Relaxed structures from a DFT study of Ir on Mg's site in MgZn7Se8 (F-43m)

They can include metastable forms and reference structures, such as a clean host or a free molecule. Learned potentials proposed many of the starting structures, and made any amorphous part.

A periodic cell (IrMg3Se32Zn28, charge +1), relaxed in r2SCAN:
64
Lattice="0 11.4043 0 -11.4043 0 0 0 0 11.4043" pbc="T T T"
Mg -5.716 5.702 -0.001
Zn -2.812 8.55 0.018
Zn -8.603 8.605 0.05
Se -10.112 1.313 1.29
Se -4.199 1.412 1.392
Se -7.184 4.179 1.422
Se -1.412 4.293 1.402
Se -9.952 7.108 1.439
Se -7.107 9.996 1.41
Se -4.232 7.172 1.456
Se -1.303 9.86 1.546
Zn -5.684 2.816 2.809
Zn -0.044 2.829 2.814
Zn -8.516 5.667 2.839
Zn -2.866 5.684 2.847
Zn -8.604 11.355 2.801
Zn -5.699 8.55 2.859
Zn -2.812 11.39 2.855
Zn -11.329 8.435 2.971
Se -7.18 1.43 4.17
Se -9.941 4.203 4.191
Se -4.297 4.265 4.249
Se -4.231 9.953 4.234
Se -1.417 1.426 4.272
Se -7.128 7.132 4.274
Se -1.484 7.125 4.28
Se -9.953 9.967 4.299
Zn -11.38 0.014 5.692
Mg -5.716 0.003 5.705
Zn -8.51 2.852 5.658
Zn -2.861 2.864 5.677
Mg -11.353 5.716 5.689
Zn -5.687 5.718 5.691
Zn -8.516 8.565 5.738
Zn -2.864 8.562 5.719
Se -9.944 1.456 7.083
Se -7.119 4.298 7.108
Se -1.476 4.301 7.104
Se -4.294 7.159 7.141
Se -1.411 10.004 7.112
Se -4.219 1.467 7.167
Se -9.941 7.214 7.202
Se -7.184 9.982 7.226
Zn -11.303 3.003 8.402
Zn -5.694 2.872 8.535
Zn -2.86 5.729 8.542
Zn -2.789 0.032 8.558
Zn -8.603 0.057 8.592
Zn -8.511 5.746 8.554
Zn -5.681 8.598 8.589
Zn -0.044 8.591 8.575
Se -1.24 1.56 9.845
Se -4.219 4.241 9.938
Se -7.11 1.435 9.97
Se -9.945 4.322 9.95
Se -1.416 7.134 9.98
Se -7.18 7.235 9.975
Se -4.199 10.014 9.995
Se -10.111 10.116 10.09
Zn -8.604 2.812 11.348
Zn -5.672 0.013 11.393
Ir -0.272 0.004 11.401
Zn -2.79 2.848 11.372
Zn -11.379 5.715 11.394

A periodic cell (IrMg3Se32Zn28, charge +1, atomic moments summing to 1.6 μB), relaxed in r2SCAN:
64
Lattice="0 11.4043 0 -11.4043 0 0 0 0 11.4043" pbc="T T T"
Zn -2.806 2.842 0.035
Zn -8.585 8.571 0.014
Se -4.245 1.416 1.41
Se -10.058 1.477 1.419
Se -7.158 4.228 1.441
Se -1.423 4.313 1.424
Se -9.971 7.127 1.42
Se -4.237 7.196 1.443
Se -7.148 10.009 1.396
Se -1.36 9.98 1.426
Zn -5.681 2.846 2.828
Zn -8.526 5.702 2.839
Zn -2.878 5.726 2.849
Zn -5.717 8.577 2.829
Zn -8.586 11.391 2.833
Zn -2.818 0.02 2.85
Zn -0.053 2.906 2.893
Zn -11.363 8.523 2.882
Se -7.168 1.457 4.2
Se -9.928 4.256 4.235
Se -1.467 7.17 4.236
Se -4.237 9.964 4.21
Se -1.432 1.445 4.288
Se -4.275 4.277 4.269
Se -7.116 7.145 4.261
Se -9.972 9.986 4.278
Zn -11.397 0.019 5.689
Mg -5.693 0.01 5.697
Zn -8.52 2.867 5.682
Zn -2.874 2.856 5.723
Zn -5.692 5.717 5.69
Mg -0.003 5.707 5.698
Zn -8.526 8.568 5.703
Zn -2.877 8.559 5.681
Se -9.956 1.444 7.095
Se -7.098 4.281 7.125
Se -4.274 7.137 7.129
Se -9.927 7.17 7.148
Se -1.422 9.982 7.094
Se -4.219 1.447 7.202
Se -1.457 4.236 7.17
Se -7.157 9.965 7.176
Zn -8.574 0.026 8.538
Zn -11.33 2.89 8.515
Zn -8.52 5.724 8.539
Zn -0.051 8.511 8.499
Zn -5.712 2.832 8.573
Zn -2.874 5.683 8.55
Zn -5.681 8.577 8.558
Zn -2.805 11.371 8.566
Se -7.166 7.204 9.948
Se -10.054 9.984 9.929
Se -7.155 1.421 9.984
Se -1.3 1.425 9.984
Se -4.22 4.205 9.959
Se -9.957 4.312 9.961
Se -1.432 7.118 9.961
Se -4.245 9.996 9.99
Ir -11.365 0.007 11.398
Zn -5.696 0.017 11.389
Zn -8.574 2.868 11.378
Zn -11.396 5.717 11.388
Mg -5.694 5.709 11.397
Zn -2.818 8.556 11.386

A periodic cell (IrMg3Se32Zn28, charge +3), relaxed in r2SCAN:
64
Lattice="0 11.4043 0 -11.4043 0 0 0 0 11.4043" pbc="T T T"
Mg -5.697 5.71 0.011
Zn -0.018 5.691 0
Zn -2.903 2.892 0.09
Zn -8.514 8.502 0.093
Se -1.331 10.076 1.327
Se -10.035 1.368 1.39
Se -4.302 1.427 1.419
Se -1.432 4.288 1.428
Se -9.983 7.105 1.421
Se -4.208 7.202 1.448
Se -7.118 9.978 1.426
Se -7.186 4.222 1.452
Zn -2.89 0.103 2.88
Zn -5.723 2.864 2.869
Zn -0.091 2.889 2.895
Zn -8.544 5.685 2.871
Zn -2.874 5.717 2.866
Zn -11.304 8.516 2.886
Zn -5.69 8.535 2.868
Zn -8.514 11.311 2.902
Se -7.192 1.46 4.228
Se -9.953 4.218 4.226
Se -1.457 7.201 4.203
Se -4.207 9.954 4.202
Se -1.43 1.43 4.291
Se -4.284 4.284 4.275
Se -7.129 7.129 4.274
Se -9.984 9.982 4.298
Zn -0.018 -0.001 5.71
Zn -8.557 2.859 5.714
Zn -2.876 2.869 5.713
Zn -5.719 5.696 5.707
Mg -0.021 5.71 5.694
Zn -8.544 8.533 5.718
Zn -2.874 8.537 5.687
Mg -5.697 11.391 5.693
Se -9.99 1.418 7.12
Se -7.135 4.276 7.128
Se -4.284 7.128 7.12
Se -1.433 9.976 7.116
Se -4.228 1.459 7.185
Se -1.457 4.219 7.184
Se -9.953 7.178 7.184
Se -7.187 9.952 7.183
Zn -8.524 0.073 8.516
Zn -11.332 2.885 8.518
Zn -5.718 2.859 8.543
Zn -8.558 5.69 8.544
Zn -2.876 5.69 8.535
Zn -5.723 8.535 8.54
Zn -0.094 8.505 8.511
Zn -2.903 11.314 8.512
Se -4.229 4.218 9.944
Se -7.193 7.176 9.944
Se -7.13 1.425 9.979
Se -1.392 1.367 10.036
Se -9.99 4.282 9.985
Se -1.43 7.112 9.974
Se -10.04 10.013 10.036
Se -4.302 9.984 9.976
Zn -8.523 2.888 11.33
Zn -2.89 8.524 11.301
Ir -11.375 0.033 11.376
Zn -5.724 0.001 11.402

A periodic cell (IrMg3Se32Zn28, charge -1, atomic moments summing to 1.6 μB), relaxed in r2SCAN:
64
Lattice="0 11.4043 0 -11.4043 0 0 0 0 11.4043" pbc="T T T"
Zn -8.581 2.82 0.005
Ir -0.163 11.238 0.172
Se -10.006 1.397 1.331
Se -4.252 1.433 1.407
Se -7.165 4.236 1.45
Se -1.406 4.278 1.406
Se -9.968 7.149 1.406
Se -7.124 9.996 1.406
Se -4.271 7.129 1.462
Se -1.569 9.834 1.562
Zn -8.597 0.042 2.778
Zn -11.362 2.805 2.779
Zn -5.69 2.845 2.826
Zn -8.556 5.711 2.826
Zn -2.836 5.685 2.838
Zn -5.716 8.563 2.836
Zn 0 8.531 2.866
Zn -2.872 11.4 2.869
Se -1.407 1.432 4.25
Se -7.161 1.456 4.216
Se -9.946 4.241 4.216
Se -9.969 9.994 4.248
Se -4.266 4.267 4.267
Se -7.132 7.132 4.269
Se -1.461 7.131 4.269
Se -4.27 9.936 4.271
Zn -11.387 0.012 5.69
Mg -5.713 0.012 5.714
Zn -8.551 2.85 5.676
Zn -2.825 2.843 5.688
Mg -11.388 5.689 5.715
Zn -5.695 5.7 5.694
Zn -8.557 8.576 5.686
Zn -2.834 8.563 5.715
Se -9.962 1.439 7.115
Se -7.121 4.281 7.117
Se -4.268 7.131 7.128
Se -1.406 9.996 7.125
Se -4.214 1.454 7.161
Se -1.448 4.233 7.163
Se -9.947 7.189 7.161
Se -7.168 9.953 7.163
Zn -5.677 2.851 8.544
Zn -8.548 5.728 8.544
Zn -2.825 5.706 8.55
Zn -5.69 8.575 8.548
Zn -2.777 0.041 8.6
Zn -0.005 2.818 8.585
Zn -11.362 8.625 8.6
Zn -8.583 11.395 8.584
Se -4.216 4.239 9.944
Se -7.161 7.188 9.943
Se -7.115 1.44 9.96
Se -1.33 1.393 10.012
Se -9.959 4.287 9.958
Se -1.409 7.147 9.966
Se -4.253 9.992 9.965
Se -10.009 10.072 10.011
Zn -5.692 0.012 11.386
Zn -2.78 2.805 11.362
Zn -11.387 5.707 11.385
Mg -5.715 5.687 11.386
Zn -2.874 8.527 11.399
Zn -8.597 8.623 11.361

A periodic cell (IrMg3Se32Zn28, charge -3), relaxed in r2SCAN:
64
Lattice="0 11.4043 0 -11.4043 0 0 0 0 11.4043" pbc="T T T"
Zn -0.028 5.689 0.022
Zn -2.781 8.605 0.05
Ir -0.251 0.456 0.27
Zn -2.177 2.067 0.443
Se -9.648 1.429 1.382
Se -7.093 4.345 1.449
Se -1.428 4.304 1.435
Se -9.973 7.152 1.411
Se -4.237 7.169 1.439
Se -7.086 9.953 1.394
Se -1.426 10.034 1.427
Se -4.299 1.375 1.475
Zn -0.384 2.097 2.222
Zn -5.678 2.903 2.822
Zn -2.816 5.712 2.816
Zn -5.711 8.516 2.822
Zn -0.05 8.601 2.78
Zn -8.455 0.007 2.858
Zn -8.61 5.667 2.882
Zn -2.894 11.277 2.901
Se -10.007 4.198 4.165
Se -1.443 7.171 4.237
Se -9.955 10.001 4.236
Se -1.475 1.374 4.31
Se -7.096 1.509 4.264
Se -4.269 4.334 4.269
Se -7.16 7.15 4.278
Se -4.313 9.879 4.313
Zn -8.578 2.944 5.617
Mg -11.318 5.723 5.642
Zn -11.373 0.016 5.695
Mg -5.732 0.009 5.74
Zn -2.824 2.903 5.683
Zn -5.727 5.737 5.709
Zn -2.826 8.517 5.714
Zn -8.578 8.588 5.715
Se -9.915 1.454 7.072
Se -4.262 1.513 7.103
Se -7.145 4.316 7.124
Se -1.451 4.346 7.098
Se -4.292 7.149 7.146
Se -1.399 9.957 7.092
Se -9.973 7.232 7.199
Se -7.219 9.985 7.213
Zn -2.84 0.029 8.465
Zn -11.371 2.905 8.457
Zn -5.641 2.955 8.561
Zn -8.571 5.744 8.555
Zn -2.897 5.673 8.602
Zn -5.72 8.589 8.572
Zn -8.673 0.01 8.672
Zn -11.368 8.69 8.682
Se -1.373 1.441 9.67
Se -7.071 1.452 9.913
Se -4.232 10.002 9.948
Se -4.183 4.203 9.989
Se -9.963 4.293 9.966
Se -7.208 7.231 9.962
Se -1.416 7.152 9.968
Se -10.165 10.204 10.166
Mg -5.647 5.728 11.309
Zn -5.683 0.015 11.37
Zn -8.453 2.901 11.369
Zn -8.68 8.686 11.365

A periodic cell (IrMg3Se32Zn28, charge -2, atomic moments summing to 0.8 μB), relaxed in r2SCAN:
64
Lattice="0 11.4043 0 -11.4043 0 0 0 0 11.4043" pbc="T T T"
Zn -2.754 8.644 0.023
Ir -0.184 0.628 0.189
Zn -2.23 2.212 0.416
Se -7.13 4.308 1.434
Se -1.425 4.364 1.42
Se -9.963 7.164 1.41
Se -4.204 7.199 1.417
Se -7.071 9.949 1.396
Se -1.379 10.124 1.38
Se -9.662 1.39 1.538
Se -4.282 1.382 1.47
Zn -0.385 2.24 2.239
Zn -5.681 2.901 2.821
Zn -2.83 5.743 2.831
Zn -5.695 8.506 2.822
Zn -0.021 8.644 2.754
Zn -8.613 5.66 2.889
Zn -8.39 11.331 2.938
Zn -2.894 11.293 2.897
Se -10.015 4.201 4.174
Se -1.416 7.2 4.204
Se -1.464 1.386 4.277
Se -7.096 1.515 4.274
Se -4.262 4.33 4.263
Se -7.142 7.133 4.27
Se -4.294 9.88 4.295
Se -9.944 9.97 4.27
Zn -8.588 2.953 5.636
Zn -11.372 0.02 5.68
Mg -5.724 0.001 5.726
Zn -2.82 2.897 5.681
Mg -11.331 5.721 5.652
Zn -5.721 5.725 5.715
Zn -8.562 8.538 5.736
Zn -2.821 8.507 5.696
Se -9.934 1.447 7.085
Se -4.273 1.515 7.097
Se -7.139 4.307 7.135
Se -1.435 4.305 7.13
Se -4.272 7.132 7.138
Se -1.397 9.952 7.071
Se -9.977 7.212 7.219
Se -7.201 9.968 7.201
Zn -2.937 11.332 8.394
Zn 0.001 2.83 8.509
Zn -8.643 0.002 8.643
Zn -5.638 2.955 8.586
Zn -8.576 5.719 8.57
Zn -2.891 5.66 8.609
Zn -5.736 8.535 8.557
Zn -11.365 8.694 8.667
Se -1.545 1.389 9.671
Se -7.083 1.447 9.932
Se -4.271 9.967 9.944
Se -4.178 4.204 10.011
Se -9.984 4.254 9.98
Se -7.221 7.21 9.973
Se -1.413 7.168 9.959
Se -10.132 10.209 10.134
Mg -5.653 5.723 11.329
Zn -5.679 0.018 11.37
Zn -8.507 2.838 11.394
Zn -11.401 5.731 11.393
Zn -8.666 8.689 11.364

A periodic cell (IrMg3Se32Zn28, atomic moments summing to 2.4 μB), relaxed in r2SCAN:
64
Lattice="0 11.4043 0 -11.4043 0 0 0 0 11.4043" pbc="T T T"
Zn -2.827 2.841 0.005
Zn -8.565 8.576 0.007
Se -9.972 1.434 1.422
Se -4.265 1.433 1.419
Se -7.166 4.24 1.445
Se -1.415 4.287 1.414
Se -9.972 7.137 1.42
Se -4.231 7.176 1.446
Se -7.119 9.991 1.414
Se -1.422 9.982 1.423
Zn -2.832 0.009 2.832
Zn -0.01 2.839 2.829
Zn -5.697 2.86 2.839
Zn -8.547 5.704 2.843
Zn -2.84 5.717 2.84
Zn -11.394 8.573 2.832
Zn -5.691 8.566 2.841
Zn -8.565 11.399 2.828
Se -7.162 1.46 4.224
Se -9.949 4.242 4.225
Se -1.447 7.176 4.23
Se -4.23 9.959 4.229
Se -1.421 1.432 4.269
Se -4.264 4.286 4.264
Se -7.122 7.142 4.265
Se -9.972 9.986 4.267
Zn -11.392 0.013 5.693
Mg -5.699 0.005 5.697
Zn -8.545 2.862 5.687
Zn -2.843 2.859 5.702
Mg -11.402 5.706 5.698
Zn -5.69 5.716 5.69
Zn -8.549 8.564 5.702
Zn -2.84 8.567 5.69
Se -9.967 1.438 7.12
Se -7.118 4.29 7.116
Se -4.264 7.144 7.12
Se -1.414 9.992 7.119
Se -4.228 1.459 7.163
Se -1.446 4.239 7.167
Se -9.949 7.179 7.163
Se -7.166 9.96 7.166
Zn -5.692 2.862 8.544
Zn -8.545 5.72 8.544
Zn -2.845 5.706 8.546
Zn -5.697 8.568 8.547
Zn -8.568 0.016 8.567
Zn -11.388 2.84 8.567
Zn -0.01 8.575 8.566
Zn -2.827 11.401 8.565
Se -4.227 4.242 9.946
Se -7.161 7.181 9.946
Se -7.121 1.437 9.968
Se -1.419 1.434 9.972
Se -9.967 4.286 9.968
Se -1.421 7.136 9.974
Se -9.972 9.982 9.971
Se -4.265 9.987 9.974
Ir -11.399 0.004 11.4
Zn -5.692 0.013 11.394
Zn -8.568 2.839 11.389
Zn -11.392 5.713 11.394
Mg -5.699 5.707 11.4
Zn -2.832 8.573 11.396

A periodic cell (IrMg3Se32Zn28, charge +2, atomic moments summing to 0.8 μB), relaxed in r2SCAN:
64
Lattice="0 11.4043 0 -11.4043 0 0 0 0 11.4043" pbc="T T T"
Mg -5.704 5.698 0
Ir -0.023 11.377 0.029
Zn -2.85 2.853 0.055
Zn -8.545 8.553 0.055
Se -10.009 1.392 1.323
Se -4.275 1.421 1.42
Se -7.181 4.221 1.448
Se -1.416 4.288 1.414
Se -9.982 7.129 1.419
Se -7.11 9.986 1.415
Se -1.423 9.984 1.418
Se -4.238 7.163 1.468
Zn -0.053 2.856 2.846
Zn -8.55 5.692 2.847
Zn -8.543 11.349 2.845
Zn -2.894 0.04 2.889
Zn -5.71 2.854 2.851
Zn -2.868 5.688 2.869
Zn -11.363 8.512 2.887
Zn -5.711 8.532 2.87
Se -7.185 1.451 4.21
Se -9.953 4.218 4.209
Se -1.467 7.164 4.237
Se -4.239 9.935 4.239
Se -1.417 1.418 4.267
Se -4.277 4.259 4.281
Se -7.139 7.119 4.28
Se -9.98 9.983 4.266
Zn -11.389 0.008 5.694
Zn -2.842 2.846 5.705
Zn -8.538 2.866 5.683
Zn -5.7 5.697 5.699
Mg -0.002 5.699 5.704
Zn -2.869 8.532 5.71
Zn -8.552 8.553 5.703
Mg -5.705 11.401 5.706
Se -9.965 1.437 7.103
Se -7.122 4.28 7.122
Se -4.278 7.117 7.137
Se -1.414 9.986 7.11
Se -4.207 1.45 7.184
Se -1.446 4.217 7.178
Se -9.952 7.196 7.183
Se -7.185 9.953 7.179
Zn -8.524 0.074 8.524
Zn -11.328 2.876 8.525
Zn -5.681 2.864 8.536
Zn -8.538 5.721 8.535
Zn -2.844 5.687 8.545
Zn -5.711 8.549 8.541
Zn -0.055 8.555 8.547
Zn -2.846 11.346 8.545
Se -7.103 1.439 9.963
Se -1.324 1.387 10.014
Se -4.207 4.217 9.951
Se -9.963 4.299 9.963
Se -1.421 7.129 9.98
Se -7.184 7.193 9.95
Se -4.273 9.979 9.976
Se -10.012 10.079 10.013
Zn -8.523 2.88 11.327
Zn -5.697 0.008 11.388
Zn -11.392 5.701 11.39
Zn -2.892 8.511 11.361

A periodic cell (IrMg3Se32Zn28, charge -2, atomic moments summing to 0.8 μB), relaxed in r2SCAN:
64
Lattice="0 11.4043 0 -11.4043 0 0 0 0 11.4043" pbc="T T T"
Zn -8.625 2.739 0.017
Ir -0.497 11.385 0.235
Se -10.082 1.339 1.35
Se -4.312 1.494 1.33
Se -7.174 4.167 1.429
Se -1.416 4.263 1.399
Se -9.905 7.043 1.383
Se -4.277 7.104 1.447
Se -7.12 9.949 1.398
Se -1.444 9.587 1.599
Zn -2.1 0.594 1.976
Zn -8.606 11.4 2.75
Zn -11.315 2.835 2.817
Zn -5.717 2.805 2.846
Zn -8.491 5.663 2.823
Zn -2.84 5.678 2.824
Zn -11.307 8.358 2.898
Zn -5.628 8.595 2.893
Se -4.161 10.022 4.137
Se -7.168 1.394 4.224
Se -1.387 1.45 4.228
Se -9.896 4.248 4.242
Se -4.284 4.243 4.251
Se -7.105 7.117 4.252
Se -1.467 7.067 4.303
Se -9.949 9.931 4.253
Zn -2.911 8.603 5.606
Zn -0.016 11.368 5.647
Zn -8.541 2.793 5.679
Zn -2.871 2.785 5.661
Mg -11.382 5.655 5.733
Zn -5.697 5.682 5.678
Zn -8.523 8.531 5.705
Mg -5.667 11.3 5.653
Se -9.972 1.38 7.097
Se -1.475 4.19 7.12
Se -7.126 4.253 7.098
Se -4.276 7.132 7.087
Se -1.427 9.961 7.102
Se -4.251 1.406 7.15
Se -9.937 7.159 7.169
Se -7.17 9.936 7.185
Zn -11.392 2.819 8.52
Zn -5.727 2.796 8.529
Zn -8.532 5.689 8.544
Zn -2.86 5.678 8.476
Zn -2.763 0.03 8.593
Zn -5.676 8.546 8.551
Zn -11.368 8.609 8.593
Zn -8.662 11.304 8.625
Se -7.153 1.377 9.949
Se -9.951 4.245 9.946
Se -4.304 4.283 9.87
Se -1.411 7.067 9.9
Se -7.181 7.184 9.937
Se -1.386 1.508 9.962
Se -4.218 9.953 9.975
Se -10.142 10.063 10.091
Zn -2.873 2.893 11.294
Zn -8.645 8.625 11.348
Zn -11.4 5.667 11.37
Mg -5.756 5.684 11.395
Zn -2.797 8.464 11.39
Zn -5.692 11.373 11.378

A periodic cell (IrMg3Se32Zn28, charge -2, atomic moments summing to 0.8 μB), relaxed in r2SCAN:
64
Lattice="0 11.4043 0 -11.4043 0 0 0 0 11.4043" pbc="T T T"
Zn -8.652 2.739 0.014
Ir -0.662 0.173 0.2
Zn -2.231 2.216 0.422
Se -10.137 1.367 1.368
Se -4.38 1.43 1.389
Se -7.196 4.191 1.408
Se -9.941 7.064 1.385
Se -4.301 7.116 1.423
Se -7.159 9.958 1.397
Se -1.373 4.268 1.467
Se -1.396 9.635 1.528
Zn -2.307 0.332 2.252
Zn -8.653 0.006 2.741
Zn -5.75 2.818 2.83
Zn -8.503 5.682 2.812
Zn -2.899 5.664 2.81
Zn -11.292 2.88 2.894
Zn -11.326 8.383 2.92
Zn -5.655 8.601 2.87
Se -4.178 10.024 4.131
Se -7.205 1.404 4.201
Se -1.383 1.454 4.256
Se -4.319 4.245 4.251
Se -9.875 4.285 4.286
Se -7.121 7.138 4.252
Se -1.507 7.082 4.26
Se -9.965 9.937 4.259
Zn -2.944 8.582 5.606
Mg -5.707 11.32 5.63
Zn -8.514 2.812 5.696
Zn -2.889 2.794 5.672
Zn -5.723 5.701 5.69
Mg -0.002 5.709 5.717
Zn -8.531 8.546 5.721
Zn -0.022 11.364 5.667
Se -9.953 1.385 7.064
Se -4.301 1.418 7.121
Se -1.505 4.248 7.087
Se -7.124 4.265 7.123
Se -4.296 7.131 7.104
Se -1.439 9.92 7.069
Se -9.957 7.184 7.181
Se -7.2 9.965 7.194
Zn -11.346 2.896 8.409
Zn -8.536 5.717 8.545
Zn -5.723 8.546 8.545
Zn -2.831 11.376 8.493
Zn -5.666 2.87 8.597
Zn -2.956 5.612 8.557
Zn -11.4 8.608 8.617
Zn -8.693 11.345 8.651
Se -1.404 1.523 9.679
Se -7.169 1.403 9.946
Se -9.968 4.257 9.932
Se -1.442 7.061 9.91
Se -4.211 4.165 9.991
Se -7.21 7.205 9.957
Se -4.25 9.962 9.962
Se -10.203 10.11 10.111
Mg -5.721 5.641 11.319
Zn -0.017 5.664 11.364
Zn -2.831 8.475 11.374
Zn -8.687 8.654 11.351
Zn -5.732 11.38 11.369

A periodic cell (IrMg3Se32Zn28, charge -3), relaxed in r2SCAN:
64
Lattice="0 11.4043 0 -11.4043 0 0 0 0 11.4043" pbc="T T T"
Zn -8.674 2.71 0.045
Mg -5.702 5.701 0.078
Ir -0.611 11.208 0.147
Se -10.134 1.278 1.341
Se -4.321 1.477 1.341
Se -7.189 4.146 1.426
Se -1.427 4.264 1.4
Se -9.899 7.042 1.416
Se -4.203 7.181 1.38
Se -7.118 9.938 1.408
Se -1.426 9.529 1.838
Zn -2.115 0.49 1.958
Zn -8.624 11.391 2.738
Zn -11.326 2.812 2.799
Zn -5.725 2.799 2.846
Zn -8.487 5.642 2.83
Zn -2.896 5.742 2.774
Zn -5.577 8.512 2.843
Zn -11.231 8.343 3.024
Se -7.181 1.382 4.219
Se -1.408 1.441 4.212
Se -9.904 4.214 4.242
Se -4.29 4.252 4.236
Se -4.205 9.981 4.17
Se -1.467 7.011 4.345
Se -7.106 7.103 4.254
Se -9.891 9.941 4.325
Zn -2.874 2.81 5.637
Zn -2.903 8.581 5.606
Zn -0.035 11.369 5.639
Zn -8.553 2.76 5.689
Zn -5.703 5.669 5.678
Zn -8.485 8.515 5.73
Mg -5.703 11.278 5.657
Mg -11.392 5.595 5.758
Se -9.999 1.377 7.118
Se -4.3 1.446 7.092
Se -7.145 4.243 7.107
Se -9.912 7.112 7.145
Se -4.295 7.121 7.099
Se -1.433 9.955 7.09
Se -1.509 4.186 7.17
Se -7.185 9.927 7.217
Zn -2.847 0.049 8.519
Zn -5.732 2.811 8.548
Zn -2.87 5.729 8.537
Zn -11.331 8.57 8.534
Zn -0.03 2.795 8.569
Zn -8.553 5.661 8.584
Zn -5.719 8.51 8.569
Zn -8.679 11.305 8.645
Se -1.428 1.42 9.939
Se -4.301 4.275 9.901
Se -1.402 7.143 9.911
Se -4.314 10.004 9.89
Se -7.181 1.395 9.957
Se -9.993 4.24 9.98
Se -7.182 7.129 9.969
Se -10.136 10.014 10.078
Zn -2.113 9.384 10.884
Zn -2.85 2.853 11.296
Zn -0.032 5.721 11.391
Zn -8.626 8.607 11.361
Zn -5.711 11.377 11.377

A periodic cell (IrMg3Se32Zn28, charge -1, atomic moments summing to 1.6 μB), relaxed in r2SCAN:
64
Lattice="0 11.4043 0 -11.4043 0 0 0 0 11.4043" pbc="T T T"
Ir -0.331 11.348 0.012
Se -10.067 1.334 1.307
Se -4.223 1.4 1.381
Se -7.162 4.189 1.418
Se -1.409 4.257 1.389
Se -9.95 7.106 1.398
Se -4.248 7.129 1.427
Se -7.119 9.968 1.389
Se -1.429 9.814 1.539
Zn -8.612 0.013 2.745
Zn -11.362 2.785 2.763
Zn -5.679 2.808 2.799
Zn -8.533 5.663 2.811
Zn -2.845 5.671 2.813
Zn -5.698 8.536 2.817
Zn -2.802 11.358 2.815
Zn -11.366 8.468 2.889
Se -7.16 1.423 4.177
Se -1.403 1.411 4.239
Se -9.933 4.208 4.198
Se -4.272 4.248 4.236
Se -7.119 7.106 4.246
Se -4.245 9.927 4.224
Se -9.946 9.96 4.249
Se -1.464 7.099 4.253
Zn -8.53 2.817 5.654
Zn -2.844 2.819 5.665
Mg -11.365 5.679 5.681
Zn -5.69 5.678 5.673
Zn -8.528 8.542 5.689
Zn -2.842 8.537 5.679
Zn -11.387 11.382 5.672
Mg -5.718 11.381 5.676
Se -9.95 1.413 7.088
Se -4.24 1.435 7.126
Se -7.118 4.259 7.095
Se -1.466 4.254 7.099
Se -4.276 7.121 7.106
Se -9.933 7.163 7.149
Se -1.408 9.964 7.098
Se -7.164 9.94 7.167
Zn -2.777 0.033 8.547
Zn -5.699 2.82 8.529
Zn -11.365 2.89 8.471
Zn -8.525 5.707 8.533
Zn -2.846 5.687 8.527
Zn -5.674 8.566 8.549
Zn -11.363 8.594 8.579
Zn -8.615 11.359 8.592
Se -1.352 1.508 9.855
Se -4.242 4.228 9.917
Se -9.943 4.272 9.943
Se -1.407 7.113 9.942
Se -7.159 7.184 9.932
Se -7.122 1.4 9.952
Se -10.067 10.05 10.029
Se -4.215 9.981 9.956
Zn -2.788 2.808 11.331
Zn -8.605 2.759 11.401
Zn -11.387 5.683 11.373
Mg -5.72 5.679 11.375
Zn -2.806 8.537 11.402
Zn -8.614 8.607 11.351
Zn -5.679 11.385 11.374

A periodic cell (IrMg3Se32Zn28, charge -2, atomic moments summing to 0.8 μB), relaxed in r2SCAN:
64
Lattice="0 11.4043 0 -11.4043 0 0 0 0 11.4043" pbc="T T T"
Zn -8.644 2.729 0.028
Mg -5.724 5.695 0.062
Ir -0.538 11.086 0.27
Se -10.116 1.311 1.337
Se -4.269 1.464 1.363
Se -7.187 4.145 1.437
Se -1.428 4.265 1.392
Se -9.924 7.075 1.398
Se -4.232 7.168 1.371
Se -7.11 9.951 1.405
Se -1.664 9.531 1.831
Zn -2.099 0.511 2.082
Zn -8.604 11.399 2.739
Zn -11.312 2.849 2.798
Zn -8.502 5.662 2.827
Zn -2.914 5.74 2.757
Zn -5.584 8.51 2.849
Zn -5.697 2.804 2.86
Zn -11.285 8.403 2.946
Se -7.189 1.401 4.215
Se -1.364 1.47 4.242
Se -9.916 4.243 4.239
Se -4.274 4.257 4.247
Se -7.112 7.107 4.247
Se -4.23 9.988 4.183
Se -1.473 7.051 4.296
Se -9.921 9.948 4.279
Zn -2.917 8.587 5.603
Zn -8.559 2.802 5.681
Zn -2.87 2.819 5.656
Mg -0.021 5.61 5.747
Zn -5.71 5.671 5.675
Zn -8.507 8.518 5.7
Mg -5.724 11.291 5.66
Zn -0.012 11.364 5.66
Se -9.989 1.389 7.116
Se -4.295 1.445 7.092
Se -7.138 4.246 7.111
Se -9.917 7.109 7.123
Se -4.285 7.114 7.093
Se -1.43 9.953 7.09
Se -1.484 4.153 7.202
Se -7.196 9.923 7.21
Zn -2.862 0.042 8.493
Zn -5.728 2.809 8.545
Zn -2.877 5.705 8.523
Zn -11.314 8.561 8.515
Zn -0.028 2.736 8.617
Zn -8.559 5.665 8.571
Zn -5.703 8.51 8.557
Zn -8.649 11.341 8.627
Se -4.296 4.267 9.904
Se -1.378 7.119 9.883
Se -4.272 9.992 9.901
Se -1.448 1.337 10.014
Se -7.148 1.387 9.972
Se -9.991 4.23 9.973
Se -7.189 7.143 9.957
Se -10.116 10.026 10.044
Zn -2.101 9.28 10.854
Zn -2.86 2.866 11.301
Zn -0.023 5.702 11.382
Zn -8.606 8.622 11.361
Zn -5.673 11.372 11.394
